Calculated properties

HSE06+D3(BJ)//r2SCAN+rVV10 gives a supported Al_2 cluster on NH2- and NH-covered β-Si3N4(10-10) (4.5 and 4.5 per nm², respectively) (unreacted with the surface) (remark: the same calculation in r2SCAN+rVV10 missed its lab check; may include a change of the surface itself; an atom lies within the surface) an energy difference between heaped or upright and flat-lying structures (former minus latter) of 0.26 eV.
PBEsol gives a 6-atom Al cluster on monolayer MoTe2 (unreacted with the surface) (remark: the same calculation in r2SCAN+rVV10 missed its lab check) an energy difference between heaped or upright and flat-lying structures (former minus latter) of -0.78 eV.
PBEsol gives a 3-atom Zn cluster on a free monolayer of MoS2, with one top S in 16 missing (unreacted with the surface) (remark: the same calculation in r2SCAN+rVV10 missed its lab check; only one of the forms has an atom in the vacancy; the flat form isn't level) an energy difference between heaped or upright and flat-lying structures (former minus latter) of -1.28 eV.
PBEsol gives the clean TiC(100) surface with an adsorbed Bi_5 cluster (unreacted with the surface) (remark: the same calculation in r2SCAN+rVV10 missed its lab check; a larger cell may hold a lower, longer shape) an energy difference between heaped or upright and flat-lying structures (former minus latter) of 1.19 eV.
rev-vdW-DF2 predicts that Bi 4-mer on Si(111) with a complete CH3 termination of one CH3 on every top Si atom (unreacted with the surface) (remark: the same calculation in r2SCAN+rVV10 missed its lab check) has an energy difference between heaped or upright and flat-lying structures (former minus latter) of -1.68 eV.
PBEsol gives Sb_6 on F-terminated TiN(111), F filling every site of the next N layer (unreacted with the surface) (remark: the same calculation in r2SCAN+rVV10 missed its lab check; an idealized termination) an energy difference between heaped or upright and flat-lying structures (former minus latter) of -1.79 eV.
PBEsol gives Rh_4/h-La2O3(0001) (bare) (unreacted with the surface) (remark: the same calculation in r2SCAN+rVV10 missed its lab check) an energy difference between heaped or upright and flat-lying structures (former minus latter) of -0.90 eV.
HSE06+D3(BJ)//r2SCAN+rVV10 predicts that a 2-atom Sb cluster on hydroxylated monoclinic HfO2(-111), with 2.3 terminal OH and 2.3 bridging OH per nm² (unreacted with the surface) (remark: the same calculation in r2SCAN+rVV10 missed its lab check) has an energy difference between heaped or upright and flat-lying structures (former minus latter) of 0.64 eV.
RPBE gives the clean ZrN(100) surface with an adsorbed Sb_5 cluster (unreacted with the surface) (remark: the same calculation in r2SCAN+rVV10 missed its lab check; the program warned about an electronic state; the flat form isn't level) an energy difference between heaped or upright and flat-lying structures (former minus latter) of 0.58 eV.
r2SCAN+rVV10 gives a 5-atom Sn cluster on W(110), with half a layer of O in threefold hollows (2×1) (unreacted with the surface) (remark: this method missed its lab check; the flat form isn't level) an energy difference between heaped or upright and flat-lying structures (former minus latter) of 0.77 eV.